{"formula": "polar o-phase (Pca21) ZrO₂ containing uncompensated O vacancies at a site concentration of 1.56%", "case": "(001) film at -2% biaxial strain, Zr32O63 cell, uniform polarization reversal with the polar and spacer layers swapping roles", "xc": "r2SCAN+rVV10", "remark": "this method missed its lab check; real films switch at far lower fields", "forward intrinsic coercive field (maximum-slope estimate from the switching path) [MV/cm]": 11.0, "backward intrinsic coercive field (maximum-slope estimate from the switching path) [MV/cm]": 9.4}
{"formula": "polar o-Hf₀.₇₅Zr₀.₂₅O₂ with 3.12% of the cations replaced by Ba and 1.56% of the O sites left vacant as compensation", "case": "stress-free, one quasi-random Hf23Zr8BaO63 cell, uniform polarization reversal with the polar and spacer layers swapping roles", "xc": "PBEsol", "remark": "the same calculation in r2SCAN+rVV10 missed its lab check; another path to the same state is lower; real films switch at far lower fields", "forward intrinsic coercive field (maximum-slope estimate from the switching path) [MV/cm]": 15.4, "backward intrinsic coercive field (maximum-slope estimate from the switching path) [MV/cm]": 13.4}
{"formula": "polar orthorhombic (Pca21) Hf0.5Zr0.5O2 with Lu on 6.25% of the cation sites and compensating vacancies on 1.56% of the O sites", "case": "(001) film at -2% biaxial strain, one quasi-random Hf15Zr15Lu2O63 cell, uniform polarization reversal through the tetragonal structure", "xc": "r2SCAN+rVV10", "remark": "this method missed its lab check; real films switch at far lower fields", "forward intrinsic coercive field (maximum-slope estimate from the switching path) [MV/cm]": 10.8, "backward intrinsic coercive field (maximum-slope estimate from the switching path) [MV/cm]": 9.1}
{"formula": "polar o-HfO₂ with 6.25% of the cations replaced by Tm and 1.56% of the O sites left vacant as compensation", "case": "stress-free, one quasi-random Hf30Tm2O63 cell, uniform polarization reversal with oxygen crossing the cation planes, through Pbcm", "xc": "r2SCAN+rVV10", "remark": "this method missed its lab check; real films switch at far lower fields", "forward intrinsic coercive field (maximum-slope estimate from the switching path) [MV/cm]": 19.1, "backward intrinsic coercive field (maximum-slope estimate from the switching path) [MV/cm]": 17.9}
{"formula": "polar orthorhombic Hf₀.₅Zr₀.₅O₂ (space group Pca2_1) with 3.12% of the cations replaced by Al and 3.12% by P", "case": "stress-free, one quasi-random Hf15Zr15AlPO64 cell, uniform polarization reversal through the tetragonal structure", "xc": "LDA", "remark": "the same calculation in r2SCAN+rVV10 missed its lab check; the tetragonal structure is distorted; real films switch at far lower fields", "forward intrinsic coercive field (maximum-slope estimate from the switching path) [MV/cm]": 31.7, "backward intrinsic coercive field (maximum-slope estimate from the switching path) [MV/cm]": 10.1}